DFT results

SrMgO2 in #123 by MS-B86bl → conduction-band effective mass 0.28 m_e
Ga3AlP3Sb in Amm2 by r2SCAN meta-GGA → conduction-band effective mass 0.12 m_e
K2SCl6 in #225 by HLE17 → conduction-band effective mass 0.80 m_e
Al2SeSBr2 in #2 by r2SCAN+D3(BJ)-ATM (remark: doubtful) → conduction-band effective mass 0.48 m_e
K4ZnSb2 in R-3m by vdW-DF2 → conduction-band effective mass 0.20 m_e
CdNiC2O6 in R-3 by DFT (PBEsol) (remark: doubtful) → conduction-band effective mass 7.19 m_e
Al2SiSe in #122 by MS2 → conduction-band effective mass 0.37 m_e
bismuth tin oxide in #12 by r2SCAN+D3(BJ)-ATM → conduction-band effective mass 0.58 m_e
NaLi2AlF6 in #148 by DFT (PBEsol) → conduction-band effective mass 0.64 m_e
KBiF4 in I41/amd by DFT (PBEsol) → conduction-band effective mass 1.14 m_e
InGa3S2Se4 in #1 by DFT (PBEsol) → conduction-band effective mass 0.14 m_e
SrMg2PAs in P3m1 by WC → conduction-band effective mass 0.37 m_e
CsZnInCl6 in #149 by DFT (PBEsol) → conduction-band effective mass 0.70 m_e
NbCoPb in #216 by r2SCAN meta-GGA → conduction-band effective mass 1.33 m_e
KLi4CuO2Se in #123 by DFT (PBEsol) → conduction-band effective mass 0.82 m_e
Y2In2BN5 in R-3m by HISS → conduction-band effective mass 0.24 m_e
In4GaAs2Sb3 in #160 by HISS (remark: doubtful: the gap is so narrow that the bands may be inverted) → conduction-band effective mass 0.03 m_e
Ba2BO3Br in #164 by r2SCAN meta-GGA → conduction-band effective mass 0.51 m_e
InBi2AsTa4O16 in P1 by rVV10 (remark: doubtful) → conduction-band effective mass 2.27 m_e
BaAgI2Br in #5 by r2SCAN meta-GGA → conduction-band effective mass 0.32 m_e
ordered Mg0.75Hg0.25S in #215 by GLLB-SC → conduction-band effective mass 0.25 m_e
Sr2CdO2Br2 in #12 by WC → conduction-band effective mass 0.36 m_e
ordered Mg0.8Zn0.2O in #160 by r2SCAN+D4 → conduction-band effective mass 0.35 m_e
SrCaMgP2 in #36 by r2SCAN meta-GGA → conduction-band effective mass 0.37 m_e
NaGaSiO4 in #82 by r2SCAN meta-GGA → conduction-band effective mass 0.46 m_e
Cd3PbSn2S6 in #6 by HSE06 hybrid DFT → conduction-band effective mass 0.32 m_e
Ga4GeO4 in #82 by DFT (PBEsol) → conduction-band effective mass 0.13 m_e
ordered Hg0.5Zn0.5Se in #122 by HSE06 hybrid DFT → conduction-band effective mass 0.07 m_e
In2AlPSb2 in #8 by LAK → conduction-band effective mass 0.09 m_e
Cu2ZnSiSe2Te2 in Fmm2 by r2SCAN meta-GGA → conduction-band effective mass 0.23 m_e
LiGaSeS in #24 by r2SCAN meta-GGA → conduction-band effective mass 0.32 m_e
Sn3S2Se4 in #156 by optB88-vdW → conduction-band effective mass 0.35 m_e